Simulation summary

With r2SCAN+U+rVV10, we obtain for KAgMoBr6 in C2/c a density-of-states mass of conduction electrons of 6.4 m_0, a 300 K effective density of conduction-band states NC of 4e+20 cm⁻³, an energy separation to the next conduction band of the same spin of 0.00 eV, an effective mass of a hole (m*h) of 11 m_0, a hole DOS mass mdh of 9.5 m_0 and a valence band effective density of states Nv at room temperature of 7.4e+20 cm⁻³.

Calculations on La3YO6 in Ia-3 with DFT-r2SCAN yield a density-of-states mass of conduction electrons of 0.66 m_0, a 300 K effective density of conduction-band states NC of 1.4e+19 cm⁻³, an energy offset of the second conduction band from the first of 0.72 eV, an effective mass of a hole (m*h) of 1.9 m_0, a hole DOS mass mdh of 1.6 m_0 and a valence band effective density of states Nv at room temperature of 5.2e+19 cm⁻³.

With r2SCAN+rVV10, we obtain for KLiNpSe3 in P21/m a density-of-states mass of conduction electrons of 17 m_0, a 300 K effective density of conduction-band states NC of 1.7e+21 cm⁻³, an energy separation to the next conduction band of the same spin of 0.05 eV, an effective mass of a hole (m*h) of 2.9 m_0, a hole DOS mass mdh of 3.4 m_0 and a valence band effective density of states Nv at room temperature of 1.5e+20 cm⁻³.

With r2SCAN+rVV10, we obtain for K2Ce2MnSe6 in C2/m a density-of-states mass of conduction electrons of 18 m_0, a 300 K effective density of conduction-band states NC of 2e+21 cm⁻³, an energy separation to the next conduction band of the same spin of 0.00 eV, a ΔE from CBM to opposite-spin CBM of 0.11 eV, an effective mass of a hole (m*h) of 12 m_0 and a hole DOS mass mdh of 9.8 m_0.

With DFT-r2SCAN, we obtain for Na3TmSc2Se6 in C2/m a density-of-states mass of conduction electrons of 1.7 m_0, a 300 K effective density of conduction-band states NC of 5.4e+19 cm⁻³, an energy offset of the second conduction band from the first of 0.19 eV, an effective mass of a hole (m*h) of 0.64 m_0, a hole DOS mass mdh of 1.4 m_0 and a valence band effective density of states Nv at room temperature of 4.1e+19 cm⁻³.

Calculations on C18H20N8O2Pd in P-1 with r2SCAN+rVV10 yield a density-of-states mass of conduction electrons of 5.1 m_0, a 300 K effective density of conduction-band states NC of 2.9e+20 cm⁻³, an energy offset of the second conduction band from the first of 1.28 eV, an effective mass of a hole (m*h) of 6.2 m_0, a hole DOS mass mdh of 8.0 m_0 and a valence band effective density of states Nv at room temperature of 5.7e+20 cm⁻³.

With r2SCAN+rVV10, we obtain for C8H14N4O6P2 in P-1 a density-of-states mass of conduction electrons of 3.8 m_0, a 300 K effective density of conduction-band states NC of 1.8e+20 cm⁻³, an energy offset of the second conduction band from the first of 0.13 eV, an effective mass of a hole (m*h) of 8.6 m_0, a hole DOS mass mdh of 7.4 m_0 and a valence band effective density of states Nv at room temperature of 5e+20 cm⁻³.

With r2SCAN+U+rVV10, we obtain for Cs3Mo2I9 in P63/mmc a density-of-states mass of conduction electrons of 2.8 m_0, a 300 K effective density of conduction-band states NC of 1.2e+20 cm⁻³, an energy separation to the next conduction band of the same spin of 0.00 eV, an effective mass of a hole (m*h) of 2.4 m_0, a hole DOS mass mdh of 2.0 m_0 and a valence band effective density of states Nv at room temperature of 7.2e+19 cm⁻³.

Calculations on Rb3CeY2Te6 in C2/m with r2SCAN+rVV10 yield a density-of-states mass of conduction electrons of 12 m_0, a 300 K effective density of conduction-band states NC of 1e+21 cm⁻³, an energy separation to the next conduction band of the same spin of 0.00 eV, a ΔE from CBM to opposite-spin CBM of 0.06 eV, a hole DOS mass mdh of 19 m_0 and a valence band effective density of states Nv at room temperature of 2e+21 cm⁻³.

With r2SCAN+rVV10, we obtain for C7H3Cl2N in C2/m a density-of-states mass of conduction electrons of 4.3 m_0, a 300 K effective density of conduction-band states NC of 2.2e+20 cm⁻³, an energy offset of the second conduction band from the first of 0.00 eV, an effective mass of a hole (m*h) of 8.0 m_0, a hole DOS mass mdh of 7.2 m_0 and a valence band effective density of states Nv at room temperature of 4.9e+20 cm⁻³.

Calculations on C12H12CoN2O6V2 in P-1 with r2SCAN+rVV10 yield a density-of-states mass of conduction electrons of 9.7 m_0, a 300 K effective density of conduction-band states NC of 7.5e+20 cm⁻³, an energy separation to the next conduction band of the same spin of 0.04 eV, an effective mass of a hole (m*h) of 25 m_0, a hole DOS mass mdh of 12 m_0 and a valence band effective density of states Nv at room temperature of 1.1e+21 cm⁻³.

Calculations on Rb3CaGe2Cl9 in P-3m1 with r2SCAN+rVV10 yield a density-of-states mass of conduction electrons of 0.61 m_0, a 300 K effective density of conduction-band states NC of 1.2e+19 cm⁻³, an energy offset of the second conduction band from the first of 0.10 eV, an effective mass of a hole (m*h) of 0.59 m_0, a hole DOS mass mdh of 0.55 m_0 and a valence band effective density of states Nv at room temperature of 1e+19 cm⁻³.

Calculations on RbK5Br6 in C2/m with r2SCAN+rVV10 yield a density-of-states mass of conduction electrons of 0.38 m_0, a 300 K effective density of conduction-band states NC of 5.9e+18 cm⁻³, an energy offset of the second conduction band from the first of 1.86 eV, an effective mass of a hole (m*h) of 3.1 m_0, a hole DOS mass mdh of 5.3 m_0 and a valence band effective density of states Nv at room temperature of 3.1e+20 cm⁻³.

Calculations on Na2Tl2OsO6 in C2/m with DFT-r2SCAN yield a density-of-states mass of conduction electrons of 0.83 m_0, a 300 K effective density of conduction-band states NC of 1.9e+19 cm⁻³, an energy offset of the second conduction band from the first of 0.56 eV, an effective mass of a hole (m*h) of 0.17 m_0, a hole DOS mass mdh of 0.24 m_0 and a valence band effective density of states Nv at room temperature of 2.9e+18 cm⁻³.

With r2SCAN+rVV10, we obtain for C30H48O in P1 a density-of-states mass of conduction electrons of 7.1 m_0, a 300 K effective density of conduction-band states NC of 4.7e+20 cm⁻³, an energy offset of the second conduction band from the first of 0.84 eV, an effective mass of a hole (m*h) of 9.4 m_0, a hole DOS mass mdh of 6.8 m_0 and a valence band effective density of states Nv at room temperature of 4.4e+20 cm⁻³.

Calculations on Li7FeO5F in P1 with r2SCAN+U yield a density-of-states mass of conduction electrons of 8.7 m_0, a 300 K effective density of conduction-band states NC of 6.5e+20 cm⁻³, an energy separation to the next conduction band of the same spin of 1.79 eV, a ΔE from CBM to opposite-spin CBM of 0.01 eV, an effective mass of a hole (m*h) of 7.3 m_0 and a hole DOS mass mdh of 5.2 m_0.

With r2SCAN+U, we obtain for Zn3Fe2Al4O12 in C2/m a density-of-states mass of conduction electrons of 8.7 m_0, a 300 K effective density of conduction-band states NC of 6.4e+20 cm⁻³, an energy separation to the next conduction band of the same spin of 0.11 eV, an effective mass of a hole (m*h) of 9.6 m_0, a hole DOS mass mdh of 9.1 m_0 and a valence band effective density of states Nv at room temperature of 6.9e+20 cm⁻³.

With DFT-r2SCAN, we obtain for LaCuO3 in Ama2 a density-of-states mass of conduction electrons of 6.3 m_0, a 300 K effective density of conduction-band states NC of 3.9e+20 cm⁻³, an energy offset of the second conduction band from the first of 0.00 eV, an effective mass of a hole (m*h) of 5.9 m_0, a hole DOS mass mdh of 8.1 m_0 and a valence band effective density of states Nv at room temperature of 5.8e+20 cm⁻³.

With r2SCAN+rVV10, we obtain for FrAgAu2S2 in C2/m a density-of-states mass of conduction electrons of 0.41 m_0, a 300 K effective density of conduction-band states NC of 6.6e+18 cm⁻³, an energy offset of the second conduction band from the first of 0.50 eV, an effective mass of a hole (m*h) of 0.52 m_0, a hole DOS mass mdh of 0.54 m_0 and a valence band effective density of states Nv at room temperature of 9.9e+18 cm⁻³.

Calculations on CsCdPdF5 in Imma with DFT-r2SCAN yield a density-of-states mass of conduction electrons of 3.5 m_0, a 300 K effective density of conduction-band states NC of 1.7e+20 cm⁻³, an energy offset of the second conduction band from the first of 0.22 eV, an effective mass of a hole (m*h) of 1.4 m_0, a hole DOS mass mdh of 3.5 m_0 and a valence band effective density of states Nv at room temperature of 1.6e+20 cm⁻³.

Calculations on LiBiMgO4 in Imma with DFT-r2SCAN yield a density-of-states mass of conduction electrons of 0.40 m_0, a 300 K effective density of conduction-band states NC of 6.3e+18 cm⁻³, an energy offset of the second conduction band from the first of 1.26 eV, an effective mass of a hole (m*h) of 4.3 m_0, a hole DOS mass mdh of 15 m_0 and a valence band effective density of states Nv at room temperature of 1.5e+21 cm⁻³.

Calculations on C14H26N2O12Zn in P-1 with r2SCAN+rVV10 yield a density-of-states mass of conduction electrons of 8.7 m_0, a 300 K effective density of conduction-band states NC of 6.5e+20 cm⁻³, an energy offset of the second conduction band from the first of 0.65 eV, an effective mass of a hole (m*h) of 16 m_0, a hole DOS mass mdh of 8.5 m_0 and a valence band effective density of states Nv at room temperature of 6.2e+20 cm⁻³.

With DFT-r2SCAN, we obtain for Sr2OsH6 in Fm-3m a density-of-states mass of conduction electrons of 1.7 m_0, a 300 K effective density of conduction-band states NC of 5.4e+19 cm⁻³, an energy offset of the second conduction band from the first of 1.01 eV, an effective mass of a hole (m*h) of 16 m_0, a hole DOS mass mdh of 30 m_0 and a valence band effective density of states Nv at room temperature of 4.1e+21 cm⁻³.

With DFT-r2SCAN, we obtain for LaRh(BO3)2 in R-3 a density-of-states mass of conduction electrons of 4.9 m_0, a 300 K effective density of conduction-band states NC of 2.7e+20 cm⁻³, an energy offset of the second conduction band from the first of 0.48 eV, an effective mass of a hole (m*h) of 3.1 m_0, a hole DOS mass mdh of 6.9 m_0 and a valence band effective density of states Nv at room temperature of 4.5e+20 cm⁻³.

With r2SCAN+rVV10, we obtain for C15H11NO2S in P-1 a density-of-states mass of conduction electrons of 8.5 m_0, a 300 K effective density of conduction-band states NC of 6.2e+20 cm⁻³, an energy offset of the second conduction band from the first of 0.14 eV, an effective mass of a hole (m*h) of 12 m_0, a hole DOS mass mdh of 10 m_0 and a valence band effective density of states Nv at room temperature of 8.4e+20 cm⁻³.

Calculations on SrMg2O3 in Immm with DFT-r2SCAN yield a density-of-states mass of conduction electrons of 0.43 m_0, a 300 K effective density of conduction-band states NC of 7.1e+18 cm⁻³, an energy offset of the second conduction band from the first of 1.64 eV, an effective mass of a hole (m*h) of 1.1 m_0, a hole DOS mass mdh of 1.3 m_0 and a valence band effective density of states Nv at room temperature of 3.6e+19 cm⁻³.

With r2SCAN+rVV10, we obtain for C21H17ClFN3O2 in P1 a density-of-states mass of conduction electrons of 14 m_0, a 300 K effective density of conduction-band states NC of 1.3e+21 cm⁻³, an energy offset of the second conduction band from the first of 0.14 eV, an effective mass of a hole (m*h) of 6.4 m_0, a hole DOS mass mdh of 6.7 m_0 and a valence band effective density of states Nv at room temperature of 4.3e+20 cm⁻³.

Calculations on Ag2HgI3Br in Cm with r2SCAN+rVV10 yield a density-of-states mass of conduction electrons of 0.27 m_0, a 300 K effective density of conduction-band states NC of 3.6e+18 cm⁻³, an energy offset of the second conduction band from the first of 1.87 eV, an effective mass of a hole (m*h) of 1.3 m_0, a hole DOS mass mdh of 2.8 m_0 and a valence band effective density of states Nv at room temperature of 1.2e+20 cm⁻³.

Calculations on MnInF6 in P-1 with r2SCAN+U yield a density-of-states mass of conduction electrons of 4.9 m_0, a 300 K effective density of conduction-band states NC of 2.8e+20 cm⁻³, an energy separation to the next conduction band of the same spin of 3.88 eV, a ΔE from CBM to opposite-spin CBM of 2.03 eV, an effective mass of a hole (m*h) of 2.6 m_0 and a hole DOS mass mdh of 1.8 m_0.

With DFT-r2SCAN, we obtain for SrEuTiO4 in I4mm a density-of-states mass of conduction electrons of 5.8 m_0, a 300 K effective density of conduction-band states NC of 3.5e+20 cm⁻³, an energy separation to the next conduction band of the same spin of 0.23 eV, an effective mass of a hole (m*h) of 30 m_0, a hole DOS mass mdh of 35 m_0 and a valence band effective density of states Nv at room temperature of 5.2e+21 cm⁻³.

With r2SCAN+U+rVV10, we obtain for CuCoBr4 in I-4 a density-of-states mass of conduction electrons of 7.0 m_0, a 300 K effective density of conduction-band states NC of 4.7e+20 cm⁻³, an energy separation to the next conduction band of the same spin of 3.66 eV, a ΔE from CBM to opposite-spin CBM of 2.07 eV, an effective mass of a hole (m*h) of 2.4 m_0 and a hole DOS mass mdh of 3.6 m_0.

Calculations on CaMg30NbO32 in P4/mmm with DFT-r2SCAN yield a density-of-states mass of conduction electrons of 0.37 m_0, a 300 K effective density of conduction-band states NC of 5.6e+18 cm⁻³, an energy separation to the next conduction band of the same spin of 0.60 eV, a hole DOS mass mdh of 21 m_0, a valence band effective density of states Nv at room temperature of 2.4e+21 cm⁻³ and an E(VB) − E(VB−1) in the spin channel of the valence-band maximum of 0.00 eV.